r2SCAN+U gives Rb$_2$LiUBr$_6$ [Fm$\bar{3}$m] a nearest neighbours (Li–Br) of 2.71 Å, a nearest neighbours (U–Br) of 2.89 Å and a nearest neighbours (Rb–Br) of 3.96 Å.
r2SCAN+rVV10 predicts that 1T-TiS2 [P-3m1] has a nearest neighbours (Ti–S) of 2.42 Å.
r2SCAN meta-GGA gives La$_7$Mg$_3$Rh$_2$ [Cm] a nearest neighbours (La–Rh) of 2.88 Å, a nearest neighbours (Mg–Mg) of 3.14 Å and a nearest neighbours (La–Mg) of 3.28 Å.
r2SCAN meta-GGA predicts that Co$_2$NiAl$_9$ [Immm] has a nearest neighbours (Ni–Al) of 2.32 Å, a nearest neighbours (Co–Al) of 2.33 Å and a nearest neighbours (Al–Al) of 2.48 Å.
r2SCAN meta-GGA predicts that Ca3Ga9Al2 [Immm] has a nearest neighbours (Ga–Ga) of 2.54 Å, a nearest neighbours (Ga–Al) of 2.64 Å and a nearest neighbours (Ca–Ga) of 3.13 Å.
r2SCAN+U gives TiO [Pmm2] a nearest neighbours (Ti–O) of 1.95 Å.
r2SCAN+rVV10 predicts that CaAgBiSe$_3$ [P2$_1$/m] has a nearest neighbours (Ag–Se) of 2.71 Å, a nearest neighbours (Bi–Se) of 2.88 Å and a nearest neighbours (Ca–Se) of 3.04 Å.
r2SCAN meta-GGA predicts that Y3Au2Al3 [P-62m] has a nearest neighbours (Au–Al) of 2.88 Å and a nearest neighbours (Y–Au) of 2.97 Å.
r2SCAN meta-GGA predicts that La5Ga4 [C2/m] has a nearest neighbours (Ga–Ga) of 2.61 Å and a nearest neighbours (La–Ga) of 3.16 Å.
r2SCAN meta-GGA gives BaZr2S4 [Cmcm] a nearest neighbours (Zr–S) of 2.55 Å and a nearest neighbours (Ba–S) of 3.09 Å.
r2SCAN+U predicts that YMg$_{30}$CrO$_{32}$ [P4/mmm] has a nearest neighbours (Mg–O) of 1.98 Å, a nearest neighbours (Y–O) of 2.19 Å and a nearest neighbours (Cr–O) of 2.26 Å.
r2SCAN meta-GGA gives Cs$_3$Au$_3$Tl [C2/m] a nearest neighbours (Au–Au) of 2.81 Å, a nearest neighbours (Au–Tl) of 2.92 Å and a nearest neighbours (Cs–Au) of 3.57 Å.
r2SCAN+U predicts that CoPtSbO$_6$ [P$\bar{3}$1c] has a nearest neighbours (Pt–O) of 1.99 Å, a nearest neighbours (Sb–O) of 2.00 Å and a nearest neighbours (Co–O) of 2.11 Å.
r2SCAN+rVV10 gives Na2HoYSe4 [P2/m] a nearest neighbours (Ho–Se) of 2.85 Å, a nearest neighbours (Y–Se) of 2.86 Å and a nearest neighbours (Na–Se) of 2.99 Å.
r2SCAN meta-GGA predicts that La$_2$TiPt$_3$Ga$_4$ [P$\bar{4}$m2] has a nearest neighbours (Pt–Ga) of 2.53 Å, a nearest neighbours (Ti–Ga) of 2.63 Å and a nearest neighbours (La–Ga) of 3.25 Å.
r2SCAN meta-GGA gives Mn2Fe5AlB2 [P4/mbm] a nearest neighbours (Fe–B) of 2.02 Å, a nearest neighbours (Fe–Al) of 2.42 Å and a nearest neighbours (Mn–B) of 2.44 Å.
r2SCAN+rVV10 predicts that C10H12MoO2S4 [P-1] has a nearest neighbours (H–C) of 1.09 Å, a nearest neighbours (C–O) of 1.15 Å, a nearest neighbours (C–C) of 1.37 Å, a nearest neighbours (C–S) of 1.71 Å and a nearest neighbours (Mo–C) of 1.99 Å.
r2SCAN meta-GGA gives LiEuErS$_3$ [C2/m] a nearest neighbours (Li–S) of 2.46 Å, a nearest neighbours (Er–S) of 2.68 Å and a nearest neighbours (Eu–S) of 2.93 Å.
r2SCAN meta-GGA gives YHfCu [I4/mmm] a nearest neighbours (Hf–Cu) of 2.69 Å and a nearest neighbours (Y–Cu) of 2.72 Å.
r2SCAN+U+rVV10 gives NaV$_3$Cl$_8$ [R$\bar{3}$m] a nearest neighbours (V–Cl) of 2.44 Å and a nearest neighbours (Na–Cl) of 2.64 Å.
r2SCAN+rVV10 gives Cs2Se2O5 [Cm] a nearest neighbours (Se–O) of 1.66 Å and a nearest neighbours (Cs–O) of 3.00 Å.
r2SCAN meta-GGA predicts that Pd$_6$Pt$_2$Al [P4$_2$/mnm] has a nearest neighbours (Pt–Al) of 2.70 Å, a nearest neighbours (Pd–Pt) of 2.71 Å and a nearest neighbours (Pd–Al) of 2.73 Å.
r2SCAN+U gives KNiIrF$_6$ [Imma] a nearest neighbours (Ni–F) of 1.95 Å, a nearest neighbours (Ir–F) of 2.00 Å and a nearest neighbours (K–F) of 2.76 Å.
r2SCAN meta-GGA predicts that ScPd$_{14}$In [P4/mmm] has a nearest neighbours (Pd–Pd) of 2.78 Å, a nearest neighbours (Pd–In) of 2.79 Å and a nearest neighbours (Sc–Pd) of 2.79 Å.